Calculated properties

## tetragonal PrPt₄Tl (No. 139)
r2SCAN results
elastic shear modulus: 32 GPa
elastic modulus: 80 GPa

## orthorhombic RbPrF₄ (No. 62)
r²SCAN+rVV10 results
mean atomic volume: 16 Å³ per atom

## trigonal Li₇BaBi (No. 156)
PBEsol results
total magnetic moment per atom: 0.0 Bohr magnetons per atom

## Ge7Si8SeS32 (P2)
r²SCANh results
formation energy: -0.5 eV per atom